Calculated properties

According to r2SCAN meta-GGA, Be on Ga's site next to F on N's site in wurtzite GaN (space group P63mc) (charge -1, C1 but nearly Cs symmetry) has a bond length F-Be (at the defect) of 1.632 Å and a net spin moment of 0 μB.